formula & system & theory & remark & result \\
\hline
amorphous Ga-Zn mixed oxide with a molar Ga-to-Zn ratio of 5:1 & O atom (neighbours Ga at 1.95 Å (which has 5 O), Ga at 1.97 Å (5 O), Ga at 2.09 Å (5 O), Zn at 2.21 Å (5 O)), defect-free, quenched sample 1, 1 eV broadening, energy scale calibrated to ZnO's measured peak & LAK with a full core hole on r²SCAN geometries & not checked against measurements; a learned potential made the glass & O K-edge XAS peak cross-section (1st of 3 peaks) 1.10 Mb; peak absorption cross section at the oxygen K edge (2nd peak out of 3) 0.81 Mb; O K-edge XAS peak height (absolute cross section, 3rd of 3 peaks) 0.68 Mb \\
amorphous InGaZnO$_4$ with a low mass density of 5.24 g cm⁻³ & O atom (neighbours Ga at 1.85 Å (which has 4 O), Zn at 1.98 Å (4 O), In at 2.17 Å (6 O)), defect-free, quenched sample 8, 1 eV broadening, energy scale calibrated to ZnO's measured peak & LAK with a full core hole on r²SCAN geometries & not checked against measurements; a learned potential made the glass & O K-edge XAS peak cross-section (1st of 2 peaks) 0.75 Mb; peak absorption cross section at the oxygen K edge (2nd peak out of 2) 1.15 Mb \\
amorphous In-Ga-Zn oxide (In:Ga:Zn = 1:2:1) & O atom (of a hydroxyl; neighbours Ga at 1.88 Å (which has 4 O), In at 2.11 Å (4 O); H at 1.005 Å; 1.0 Å from the defect) at interstitial H (charge +1; as a hydroxyl; nearest metals Ga at 2.4 Å, Ga at 2.5 Å, In at 2.6 Å, Ga at 2.7 Å and In at 3.0 Å), 1 eV broadening, energy scale calibrated to ZnO's measured peak & r²SCAN with half a core hole & not checked against measurements; a learned potential made the glass & O K-edge XAS peak cross-section (1st of 2 peaks) 0.92 Mb; peak absorption cross section at the oxygen K edge (2nd peak out of 2) 1.44 Mb \\
amorphous In-Zn mixed oxide with a molar In-to-Zn ratio of 5:1 & O atom (neighbours In at 2.08 Å (which has 6 O), In at 2.09 Å (5 O), Zn at 2.15 Å (5 O), Zn at 2.36 Å (5 O)), defect-free, quenched sample 3, 1 eV broadening, energy scale calibrated to ZnO's measured peak & r²SCAN with half a core hole & not checked against measurements; a learned potential made the glass & O K-edge XAS peak cross-section (1st of 2 peaks) 0.96 Mb; peak absorption cross section at the oxygen K edge (2nd peak out of 2) 0.48 Mb \\
amorphous Ga-Zn mixed oxide with a molar Ga-to-Zn ratio of 1:1 & O atom (neighbours Ga at 1.83 Å (which has 4 O), Ga at 1.94 Å (5 O), Ga at 2.00 Å (5 O)), defect-free, quenched sample 1, 1 eV broadening, energy scale calibrated to ZnO's measured peak & LAK with a full core hole on r²SCAN geometries & not checked against measurements; a learned potential made the glass & O K-edge XAS peak cross-section (1st of 3 peaks) 1.47 Mb; peak absorption cross section at the oxygen K edge (2nd peak out of 3) 0.76 Mb; O K-edge XAS peak height (absolute cross section, 3rd of 3 peaks) 0.49 Mb \\
amorphous oxide with a metal composition of In:Ga:Zn = 1:4:1 & O atom (neighbours Ga at 1.89 Å (which has 5 O), Ga at 2.01 Å (6 O), In at 2.22 Å (5 O)), defect-free, quenched sample 2, 1 eV broadening, energy scale calibrated to ZnO's measured peak & r²SCAN with a full core hole & not checked against measurements; a learned potential made the glass & O K-edge XAS peak cross-section (1st of 3 peaks) 1.03 Mb; peak absorption cross section at the oxygen K edge (2nd peak out of 3) 0.84 Mb; O K-edge XAS peak height (absolute cross section, 3rd of 3 peaks) 0.75 Mb \\
amorphous Ga-Zn mixed oxide with a molar Ga-to-Zn ratio of 1:2 & O atom (neighbours Ga at 1.89 Å (which has 4 O), Zn at 1.99 Å (4 O), Zn at 2.00 Å (4 O), Zn at 2.11 Å (4 O)), defect-free, quenched sample 6, 1 eV broadening, energy scale calibrated to ZnO's measured peak & LAK with a full core hole on r²SCAN geometries & not checked against measurements; a learned potential made the glass & O K-edge XAS peak cross-section (1st of 2 peaks) 1.21 Mb; peak absorption cross section at the oxygen K edge (2nd peak out of 2) 0.42 Mb \\
amorphous In-Ga mixed oxide with a molar In-to-Ga ratio of 2:1 & O atom (neighbours In at 2.05 Å (which has 5 O), In at 2.13 Å (6 O), In at 2.17 Å (6 O)), defect-free, quenched sample 6, 1 eV broadening, energy scale calibrated to ZnO's measured peak & LAK with a full core hole on r²SCAN geometries & not checked against measurements; a learned potential made the glass & O K-edge XAS peak cross-section (1st of 2 peaks) 0.98 Mb; peak absorption cross section at the oxygen K edge (2nd peak out of 2) 0.85 Mb \\
amorphous In-Zn mixed oxide with a molar In-to-Zn ratio of 1:2 & O atom (of a hydroxyl; neighbours Zn at 1.92 Å (which has 4 O), Zn at 2.02 Å (4 O), In at 2.34 Å (6 O); H at 1.031 Å; 1.03 Å from the defect) at interstitial H (charge +1; as a hydroxyl; nearest metals Zn at 2.3 Å, Zn at 2.4 Å, Zn at 2.5 Å, In at 2.6 Å and Zn at 2.7 Å), 1 eV broadening, energy scale calibrated to ZnO's measured peak & LAK with a full core hole on r²SCAN geometries & not checked against measurements; a learned potential made the glass; includes a lasting rearrangement of the glass & O K-edge XAS peak cross-section (1st of 2 peaks) 0.98 Mb; peak absorption cross section at the oxygen K edge (2nd peak out of 2) 1.24 Mb \\
amorphous oxide with a metal composition of In:Ga:Zn = 2:1:3 & O atom (neighbours Zn at 1.97 Å (which has 4 O), In at 2.14 Å (5 O), Zn at 2.20 Å (4 O), In at 2.29 Å (6 O)), defect-free, quenched sample 4, 1 eV broadening, energy scale calibrated to ZnO's measured peak & r²SCAN with a full core hole & not checked against measurements; a learned potential made the glass & O K-edge XAS peak cross-section (1st of 3 peaks) 0.74 Mb; peak absorption cross section at the oxygen K edge (2nd peak out of 3) 0.74 Mb; O K-edge XAS peak height (absolute cross section, 3rd of 3 peaks) 0.91 Mb \\
amorphous In-Ga mixed oxide with a molar In-to-Ga ratio of 1:1 & O atom (neighbours Ga at 1.86 Å (which has 5 O), In at 2.09 Å (5 O), In at 2.19 Å (6 O)), defect-free, quenched sample 5, 1 eV broadening, energy scale calibrated to ZnO's measured peak & r²SCAN with half a core hole & not checked against measurements; a learned potential made the glass & O K-edge XAS peak cross-section (1st of 2 peaks) 0.82 Mb; peak absorption cross section at the oxygen K edge (2nd peak out of 2) 1.01 Mb \\